Computed values

HSE03 run on Bi2InSbTe6, freestanding sheet, +1% biaxial strain in its plane finished: calculated minimum vertical band gap = 1.131 eV
HSE06 run on 1T-hafnium disulfide finished: calculated minimum vertical band gap = 2.713 eV
HSE06 run on Mg2Pd3O8 [P6_3mc], on the lattice of Mg2Ni3O8 finished: calculated minimum vertical band gap = 2.683 eV
PBE+rVV10L run on 2H-tungsten ditelluride [P6_3/mmc], -1.5% biaxial strain in the (0001) plane finished: calculated minimum vertical band gap = 1.185 eV